Computed values

lautite (CuAsS) (Pnma), (100) surface, 11.2 Å film by DFT-LDA (remark: doubtful: the gap is so narrow that the bands may be crossed or inverted) -> computed band gap 0.10 eV